Simulation summary

r2SCAN meta-GGA run on CaMgAuIn (space group C2/m), (110) surface, 12.4 Å film finished: mean density of states in a window of roughly ±0.2 eV centred on EF = 0.522 states/eV per atom
r2SCAN meta-GGA run on (110) Co3Ni2Si5 surface (space group P4/mmm), 7.9 Å film finished: mean density of states in a window of roughly ±0.2 eV centred on EF = 0.537 states/eV per atom
HSE06 hybrid DFT run on Hf2CrN3 (space group I4/mmm), (001) surface, 13.1 Å film finished: mean density of states in a window of roughly ±0.2 eV centred on EF = 0.176 states/eV per atom, spin polarisation in the vicinity of the Fermi level = 0.42 %, maximum local spin moment = 3.075 μ_B
DFT (PBEsol) run on (110) WPd8 surface (space group I4/mmm), 11.6 Å film finished: mean density of states in a window of roughly ±0.2 eV centred on EF = 0.816 states/eV per atom
mTASK run on (010) CaNbBi2O8 surface (space group Cmmm), 3.6 Å film finished: mean density of states in a window of roughly ±0.2 eV centred on EF = 0.280 states/eV per atom
DFT (PBEsol) run on TiCuAl (space group P-6m2) finished: mean density of states in a window of roughly ±0.2 eV centred on EF = 0.800 states/eV per atom, average vF = 2.947 10⁵ m/s, G_Hill = 77.52 GPa, Young's modulus E in the Hill approximation = 194.3 GPa, elastic stiffness constant C11 = 249.9 GPa, elastic stiffness constant C12 = 87.95 GPa
DFT (PBEsol) run on (110) Ta3Nb4 surface (space group I4/mmm), 11.6 Å film (remark: doubtful) finished: mean density of states in a window of roughly ±0.2 eV centred on EF = 1.425 states/eV per atom
DFT (PBEsol) run on UPS (space group P4/nmm) finished: mean density of states in a window of roughly ±0.2 eV centred on EF = 1.616 states/eV per atom, spin polarisation in the vicinity of the Fermi level = 69.84 %, maximum local spin moment = 1.618 μ_B [measured: ordered moment 1.6 μB (ZrSiS type, for U)]
v2-sregTM run on CaZrIr2 (space group P4/mmm) finished: mean density of states in a window of roughly ±0.2 eV centred on EF = 0.327 states/eV per atom, average vF = 7.248 10⁵ m/s
SCAN+rVV10 run on (10-11) ScAl2Si2 surface (space group P-3m1), 9.3 Å film finished: mean density of states in a window of roughly ±0.2 eV centred on EF = 0.353 states/eV per atom
r2SCAN+rVV10 run on Ru4Rh3Ni (space group P-6m2) finished: mean density of states in a window of roughly ±0.2 eV centred on EF = 1.128 states/eV per atom
DFT-LDA run on (100) ZrIr2In surface (space group I4/mmm), 4.3 Å film (remark: doubtful) finished: mean density of states in a window of roughly ±0.2 eV centred on EF = 0.716 states/eV per atom
r2SCAN meta-GGA run on (010) Y6Bi5Te surface (space group C2/m), 19.8 Å film finished: mean density of states in a window of roughly ±0.2 eV centred on EF = 0.311 states/eV per atom
r2SCAN meta-GGA run on (010) Fe4Pd3Ni surface (space group C2/m), 4.1 Å film finished: mean density of states in a window of roughly ±0.2 eV centred on EF = 0.650 states/eV per atom, spin polarisation in the vicinity of the Fermi level = -52.54 %, maximum local spin moment = 3.317 μ_B
DFT (PBEsol) run on Sc2NiGa, (110) film, about 9 Å thick (on the ordered crystal's own axes), with Cu for the outermost Ni finished: mean density of states in a window of roughly ±0.2 eV centred on EF = 0.851 states/eV per atom
DFT (PBEsol) run on CuZn2Al, thin (100)-oriented layer, about 9 Å thick (on the ordered crystal's own axes), with Au for the outermost Al (remark: doubtful) finished: mean density of states in a window of roughly ±0.2 eV centred on EF = 0.275 states/eV per atom
DFT (PBEsol) run on (110) HfWO4 surface (space group I4_1md), 4.8 Å film finished: mean density of states in a window of roughly ±0.2 eV centred on EF = 0.571 states/eV per atom
DFT (PBEsol) run on Ag2Cu2In (space group R-3m), (10-11) surface, 7.5 Å film (remark: doubtful) finished: mean density of states in a window of roughly ±0.2 eV centred on EF = 0.342 states/eV per atom
WC run on chromium diphosphide, thin (100)-oriented layer, about 7 Å thick, with Mo for the outermost Cr finished: mean density of states in a window of roughly ±0.2 eV centred on EF = 0.526 states/eV per atom
MS-PBEl run on NbCo2Al3 (space group P4/mmm), (110) surface, 6.0 Å film finished: mean density of states in a window of roughly ±0.2 eV centred on EF = 0.884 states/eV per atom
DFT (PBEsol) run on NbGe, (001) film, about 10 Å thick, with Ti for the outermost Nb finished: mean density of states in a window of roughly ±0.2 eV centred on EF = 0.645 states/eV per atom
DFT-LDA run on (101) tantalum diarsenide surface (space group I4/mmm), 9.5 Å film (remark: doubtful) finished: mean density of states in a window of roughly ±0.2 eV centred on EF = 0.465 states/eV per atom
optB88-vdW run on (10-11) Ba2Ca7 surface (space group P-31m), 10.1 Å film finished: mean density of states in a window of roughly ±0.2 eV centred on EF = 1.213 states/eV per atom
rev-vdW-DF2 run on HfAuAg (space group P4/nmm) finished: mean density of states in a window of roughly ±0.2 eV centred on EF = 0.459 states/eV per atom
rVV10 run on 4Hb-TaS2 (space group P63/mmc), sheet, 2 layers finished: mean density of states in a window of roughly ±0.2 eV centred on EF = 0.650 states/eV per atom
r2SCAN meta-GGA run on (100) Ru3Co3Ni2Al4 surface (space group P2/m), 6.1 Å film finished: mean density of states in a window of roughly ±0.2 eV centred on EF = 0.741 states/eV per atom, spin polarisation in the vicinity of the Fermi level = -13.33 %, maximum local spin moment = 1.727 μ_B
DFT (PBEsol) run on (100) YTiNbIr2 surface (space group I-4m2), 8.6 Å film finished: mean density of states in a window of roughly ±0.2 eV centred on EF = 1.009 states/eV per atom
r2SCAN+SOC run on SrMgZnGe2 (space group I-4m2) finished: mean density of states in a window of roughly ±0.2 eV centred on EF = 0.254 states/eV per atom
HSEsol run on CaNiAl, thin (010)-oriented layer, about 8 Å thick (on the ordered crystal's own axes), with Pt for the outermost Ni finished: mean density of states in a window of roughly ±0.2 eV centred on EF = 0.335 states/eV per atom
r2SCAN+SOC run on (101) WMo4Si3 surface (space group I4/mcm), 4.4 Å film finished: mean density of states in a window of roughly ±0.2 eV centred on EF = 0.748 states/eV per atom
r2SCAN+D3(BJ)-ATM run on (010) VWAsP surface (space group Pmn2_1), 11.4 Å film finished: mean density of states in a window of roughly ±0.2 eV centred on EF = 0.513 states/eV per atom
r2SCAN+rVV10 run on NiIn6Bi2 (space group P-62m) (remark: doubtful) finished: mean density of states in a window of roughly ±0.2 eV centred on EF = 0.394 states/eV per atom